When Re at the Zr position in t-ZrO₂ is calculated with HSE, the zero phonon line (electron capture at charge +2) is 2.91 eV, the relaxation energy (electron capture at charge +2) is 0.96 eV, the mean phonon energy (electron capture at charge +2) is 88 meV, the classical barrier to nonradiative capture (electron capture at charge +2) is 0.98 eV, the emission peak if radiative (electron capture at charge +2) is 1.94 eV and the emission width at 300 K (electron capture at charge +2) is 0.71 eV.

We ran HSE on Cu at the Pb position in tetragonal PbTiO₃ (remark: this method missed its lab check on levels) and found that its zero phonon line (hole capture at charge -1) is 2.31 eV, its relaxation energy (hole capture at charge -1) is 1.46 eV, its mean phonon energy (hole capture at charge -1) is 52 meV, its lower bound on the Huang Rhys factor (hole capture at charge -1) is 28.0, its classical barrier to nonradiative capture (hole capture at charge -1) is 0.12 eV and its emission peak if radiative (hole capture at charge -1) is 0.85 eV.

When Au at the Si position in β-Si₃N₄ is calculated with r2SCAN with HSE06 band edges, the zero phonon line (electron capture at charge -1) is 3.16 eV, the relaxation energy (electron capture at charge -1) is 0.64 eV, the mean phonon energy (electron capture at charge -1) is 92 meV, the classical barrier to nonradiative capture (electron capture at charge -1) is 2.50 eV and the emission width at 300 K (electron capture at charge -1) is 0.59 eV.

When Pd at an interstitial site in bixbyite Y₂O₃ is calculated with DD-RSH-CAM (remark: a lower state may be missing; this method missed its lab check on levels), the zero phonon line (electron capture at charge +2) is 4.02 eV, the relaxation energy (electron capture at charge +2) is 1.44 eV, the mean phonon energy (electron capture at charge +2) is 62 meV, the lower bound on the Huang Rhys factor (electron capture at charge +2) is 23.3, the classical barrier to nonradiative capture (electron capture at charge +2) is 1.16 eV and the emission peak if radiative (electron capture at charge +2) is 2.58 eV.

We ran r2SCAN+rVV10 with HSE06 band edges on Si at the Se position in cristobalite-like GeSe₂ (#122) (remark: a charge may not be stable) and found that its zero phonon line (hole capture at charge -1) is 1.43 eV, its relaxation energy (hole capture at charge -1) is 0.47 eV, its mean phonon energy (hole capture at charge -1) is 15 meV, its classical barrier to nonradiative capture (hole capture at charge -1) is 0.50 eV and its emission width at 300 K (hole capture at charge -1) is 0.37 eV.

When Si at the Nb position in B-Nb₂O₅ (#15) is calculated with r2SCAN with HSE06 band edges (remark: this method missed its lab check on levels), the zero phonon line (electron capture at charge 0) is 2.81 eV, the relaxation energy (electron capture at charge 0) is 0.86 eV, the mean phonon energy (electron capture at charge 0) is 62 meV, the lower bound on the Huang Rhys factor (electron capture at charge 0) is 13.7, the classical barrier to nonradiative capture (electron capture at charge 0) is 1.12 eV and the emission width at 300 K (electron capture at charge 0) is 0.60 eV.

We ran r2SCAN with HSE06 band edges on N at the F position in rhombohedral AlF₃ and found that its zero phonon line (hole capture at charge -1) is 7.03 eV, its relaxation energy (hole capture at charge -1) is 1.82 eV, its mean phonon energy (hole capture at charge -1) is 70 meV, its lower bound on the Huang Rhys factor (hole capture at charge -1) is 26.0, its classical barrier to nonradiative capture (hole capture at charge -1) is 3.72 eV and its emission width at 300 K (hole capture at charge -1) is 0.90 eV.

We ran DD-RSH-CAM on In on Mo's site in 3R-MoS2 (R3m) (remark: this method missed its lab check on levels) and found that its zero phonon line (electron capture at charge 0) is 1.01 eV, its relaxation energy (electron capture at charge 0) is 0.06 eV, its emission peak if radiative (electron capture at charge 0) is 0.95 eV and its emission width at 300 K (electron capture at charge 0) is 0.13 eV.

We ran r2SCAN with HSE06 band edges on Ce at the Zr position in HfZrO₄ (#4) (atomically ordered alloy) (remark: not checked against measurements) and found that its zero phonon line (hole capture at charge -1) is 3.67 eV, its relaxation energy (hole capture at charge -1) is 0.83 eV, its mean phonon energy (hole capture at charge -1) is 72 meV, its lower bound on the Huang Rhys factor (hole capture at charge -1) is 11.6, its classical barrier to nonradiative capture (hole capture at charge -1) is 2.43 eV and its emission width at 300 K (hole capture at charge -1) is 0.61 eV.

When F on O's site in HfO2 (Pca21) (on the 4a site with 3 Hf + 1 O neighbours at a mean 2.21 Å) is calculated with r2SCAN with HSE06 band edges + a polaron self-interaction correction (remark: a charge may not be stable; this method missed its lab check on levels), the zero phonon line (hole capture at charge 0) is 5.41 eV, the relaxation energy (hole capture at charge 0) is 1.03 eV, the mean phonon energy (hole capture at charge 0) is 60 meV, the lower bound on the Huang Rhys factor (hole capture at charge 0) is 17.2, the classical barrier to nonradiative capture (hole capture at charge 0) is 4.63 eV and the emission width at 300 K (hole capture at charge 0) is 0.65 eV.

When interstitial C in ScAl7N8 (Cm) (an ordered alloy) is calculated with HSE (remark: a lower state may be missing; this method missed its lab check on levels), the zero phonon line (hole capture at charge 0) is 2.81 eV, the relaxation energy (hole capture at charge 0) is 0.93 eV, the mean phonon energy (hole capture at charge 0) is 127 meV, the lower bound on the Huang Rhys factor (hole capture at charge 0) is 7.4, the classical barrier to nonradiative capture (hole capture at charge 0) is 0.94 eV and the emission peak if radiative (hole capture at charge 0) is 1.87 eV.

When Ge on Ga's site in zinc-blende GaP (F-43m) is calculated with DD-RSH-CAM (remark: a lower state may be missing; a charge may not be stable; this method missed its lab check on levels), the zero phonon line (hole capture at charge 0) is 2.06 eV, the relaxation energy (hole capture at charge 0) is 0.27 eV, the mean phonon energy (hole capture at charge 0) is 38 meV, the lower bound on the Huang Rhys factor (hole capture at charge 0) is 7.3, the classical barrier to nonradiative capture (hole capture at charge 0) is 2.90 eV and the emission peak if radiative (hole capture at charge 0) is 1.78 eV.

We ran r2SCAN with HSE06 band edges on W at the Ga position in alpha-Ga₂O₃ and found that its zero phonon line (hole capture at charge +2) is 2.86 eV, its relaxation energy (hole capture at charge +2) is 1.09 eV, its mean phonon energy (hole capture at charge +2) is 78 meV, its lower bound on the Huang Rhys factor (hole capture at charge +2) is 14.0, its classical barrier to nonradiative capture (hole capture at charge +2) is 0.72 eV and its emission width at 300 K (hole capture at charge +2) is 0.72 eV.

When Co at the Al position in α-Al₂O₃ is calculated with r2SCAN with HSE06 band edges (remark: this method missed its lab check on levels), the zero phonon line (electron capture at charge +1) is 6.50 eV, the relaxation energy (electron capture at charge +1) is 0.88 eV, the mean phonon energy (electron capture at charge +1) is 90 meV, the lower bound on the Huang Rhys factor (electron capture at charge +1) is 9.8, the classical barrier to nonradiative capture (electron capture at charge +1) is 8.98 eV and the emission width at 300 K (electron capture at charge +1) is 0.68 eV.

When Ir at the Ti position in rutile (TiO₂) is calculated with r2SCAN with HSE06 band edges, the zero phonon line (hole capture at charge -1) is 1.83 eV, the relaxation energy (hole capture at charge -1) is 0.54 eV, the mean phonon energy (hole capture at charge -1) is 85 meV, the lower bound on the Huang Rhys factor (hole capture at charge -1) is 6.3, the classical barrier to nonradiative capture (hole capture at charge -1) is 0.77 eV and the emission width at 300 K (hole capture at charge -1) is 0.52 eV.

When Zr at the Be position in wurtzite BeO (#186) is calculated with HSE, the zero phonon line (hole capture at charge +1) is 5.00 eV, the relaxation energy (hole capture at charge +1) is 1.14 eV, the mean phonon energy (hole capture at charge +1) is 103 meV, the lower bound on the Huang Rhys factor (hole capture at charge +1) is 11.0, the classical barrier to nonradiative capture (hole capture at charge +1) is 3.26 eV and the emission peak if radiative (hole capture at charge +1) is 3.86 eV.

We ran r2SCAN+rVV10 with HSE06 band edges on Mo at the Cd position in wurtzite CdS (#186) and found that its zero phonon line (hole capture at charge +1) is 1.40 eV, its relaxation energy (hole capture at charge +1) is 0.48 eV, its mean phonon energy (hole capture at charge +1) is 34 meV, its lower bound on the Huang Rhys factor (hole capture at charge +1) is 14.0, its classical barrier to nonradiative capture (hole capture at charge +1) is 0.45 eV and its emission width at 300 K (hole capture at charge +1) is 0.39 eV.

We ran DD-RSH-CAM on Hf on Zn's site in zinc-blende ZnSe (F-43m) and found that its zero phonon line (hole capture at charge +1) is 2.06 eV, its relaxation energy (hole capture at charge +1) is 0.34 eV, its mean phonon energy (hole capture at charge +1) is 26 meV, its lower bound on the Huang Rhys factor (hole capture at charge +1) is 13.0, its classical barrier to nonradiative capture (hole capture at charge +1) is 2.20 eV and its emission peak if radiative (hole capture at charge +1) is 1.72 eV.

When Ta at the Ge position in GeSi₃ (#115) (atomically ordered alloy) is calculated with r2SCAN with HSE06 band edges (remark: this method missed its lab check on levels), the zero phonon line (hole capture at charge -1) is 0.65 eV, the relaxation energy (hole capture at charge -1) is 0.04 eV and the emission width at 300 K (hole capture at charge -1) is 0.11 eV.

We ran DD-RSH-CAM on Cd at the Si position in 4H-SiC (lattice site of multiplicity 2 and Wyckoff letter b, bonded to 4 C, bond lengths averaging 1.89 Å) and found that its zero phonon line (electron capture at charge -1) is 1.76 eV, its relaxation energy (electron capture at charge -1) is 0.35 eV, its mean phonon energy (electron capture at charge -1) is 82 meV, its lower bound on the Huang Rhys factor (electron capture at charge -1) is 4.3, its classical barrier to nonradiative capture (electron capture at charge -1) is 1.39 eV and its emission peak if radiative (electron capture at charge -1) is 1.40 eV.

We ran DD-RSH-CAM on interstitial B in Si2CN4 (Aea2) (remark: a lower state may be missing; this method missed its lab check on levels) and found that its zero phonon line (hole capture at charge 0) is 3.88 eV, its relaxation energy (hole capture at charge 0) is 2.16 eV, its mean phonon energy (hole capture at charge 0) is 111 meV, its lower bound on the Huang Rhys factor (hole capture at charge 0) is 19.4, its classical barrier to nonradiative capture (hole capture at charge 0) is 0.34 eV and its emission peak if radiative (hole capture at charge 0) is 1.72 eV.

When H at the O position in cubic Sc₂O₃ is calculated with r2SCAN with HSE06 band edges (remark: this method missed its lab check on levels), the zero phonon line (hole capture at charge 0) is 4.91 eV, the relaxation energy (hole capture at charge 0) is 0.74 eV, the mean phonon energy (hole capture at charge 0) is 66 meV, the lower bound on the Huang Rhys factor (hole capture at charge 0) is 11.3, the classical barrier to nonradiative capture (hole capture at charge 0) is 5.83 eV and the emission width at 300 K (hole capture at charge 0) is 0.56 eV.

When Sb at the Ga position in zinc-blende GaAs is calculated with r2SCAN with HSE06 band edges, the zero phonon line (electron capture at charge +2) is 0.70 eV.

When Bi on Zn's site in ZnInGaO4 (R3m) is calculated with r2SCAN with HSE06 band edges, the zero phonon line (electron capture at charge +2) is 1.93 eV, the relaxation energy (electron capture at charge +2) is 0.70 eV, the mean phonon energy (electron capture at charge +2) is 65 meV, the lower bound on the Huang Rhys factor (electron capture at charge +2) is 10.7, the classical barrier to nonradiative capture (electron capture at charge +2) is 0.54 eV and the emission width at 300 K (electron capture at charge +2) is 0.55 eV.

We ran DD-RSH-CAM on W at the Ge position in zinc-blende GeSi and found that its zero phonon line (hole capture at charge -1) is 0.78 eV, its relaxation energy (hole capture at charge -1) is 0.13 eV, its mean phonon energy (hole capture at charge -1) is 42 meV, its lower bound on the Huang Rhys factor (hole capture at charge -1) is 3.1, its classical barrier to nonradiative capture (hole capture at charge -1) is 0.82 eV and its emission peak if radiative (hole capture at charge -1) is 0.65 eV.

When As at the Ba position in rhombohedral BaTiO₃ is calculated with r2SCAN with HSE06 band edges, the zero phonon line (electron capture at charge +3) is 3.50 eV, the relaxation energy (electron capture at charge +3) is 1.27 eV, the mean phonon energy (electron capture at charge +3) is 60 meV, the lower bound on the Huang Rhys factor (electron capture at charge +3) is 21.2, the classical barrier to nonradiative capture (electron capture at charge +3) is 0.98 eV and the emission width at 300 K (electron capture at charge +3) is 0.72 eV.

We ran DD-RSH-CAM on Ru at an interstitial site in zinc-blende AlP (#216) (remark: a lower state may be missing; this method missed its lab check on levels) and found that its zero phonon line (hole capture at charge 0) is 1.39 eV, its relaxation energy (hole capture at charge 0) is 0.27 eV, its mean phonon energy (hole capture at charge 0) is 42 meV, its lower bound on the Huang Rhys factor (hole capture at charge 0) is 6.4, its classical barrier to nonradiative capture (hole capture at charge 0) is 1.17 eV and its emission peak if radiative (hole capture at charge 0) is 1.12 eV.

We ran r2SCAN with HSE06 band edges + a polaron self-interaction correction on Hf at the Al position in GaAl₇N₈ (#8) (ordered-alloy cell, site 4b, N coordination number 4, mean interatomic distance to these N atoms 1.89 Å) (remark: this method missed its lab check on levels) and found that its zero phonon line (hole capture at charge 0) is 4.51 eV, its relaxation energy (hole capture at charge 0) is 0.99 eV, its mean phonon energy (hole capture at charge 0) is 73 meV, its lower bound on the Huang Rhys factor (hole capture at charge 0) is 13.5, its classical barrier to nonradiative capture (hole capture at charge 0) is 3.14 eV and its emission width at 300 K (hole capture at charge 0) is 0.67 eV.

We ran HSE on Nb at the In position in InAl₇N₈ (#8) (atomically ordered alloy) and found that its zero phonon line (hole capture at charge +1) is 2.80 eV, its relaxation energy (hole capture at charge +1) is 0.72 eV, its mean phonon energy (hole capture at charge +1) is 90 meV, its lower bound on the Huang Rhys factor (hole capture at charge +1) is 8.0, its classical barrier to nonradiative capture (hole capture at charge +1) is 1.49 eV and its emission peak if radiative (hole capture at charge +1) is 2.08 eV.

We ran r2SCAN with HSE06 band edges + a polaron self-interaction correction on H at an interstitial site in ferroelectric LiNbO₃ (remark: a lower state may be missing; a charge may not be stable; not checked against measurements) and found that its zero phonon line (hole capture at charge 0) is 4.32 eV, its relaxation energy (hole capture at charge 0) is 0.66 eV, its mean phonon energy (hole capture at charge 0) is 84 meV, its lower bound on the Huang Rhys factor (hole capture at charge 0) is 7.9, its classical barrier to nonradiative capture (hole capture at charge 0) is 5.02 eV and its emission width at 300 K (hole capture at charge 0) is 0.58 eV.

We ran r2SCAN with HSE06 band edges on Fe at an interstitial site in bixbyite In₂O₃ (#206) (remark: a lower state may be missing; an unsure finite-size correction) and found that its zero phonon line (hole capture at charge +2) is 1.52 eV, its relaxation energy (hole capture at charge +2) is 0.88 eV, its mean phonon energy (hole capture at charge +2) is 46 meV, its lower bound on the Huang Rhys factor (hole capture at charge +2) is 19.0, its classical barrier to nonradiative capture (hole capture at charge +2) is 0.11 eV and its emission width at 300 K (hole capture at charge +2) is 0.56 eV.

We ran r2SCAN+rVV10 with HSE06 band edges on interstitial C in alpha-As2Te3 (C2/m) (remark: a charge may not be stable; a lower state may be missing; this method missed its lab check on levels) and found that its zero phonon line (electron capture at charge +2) is 0.47 eV.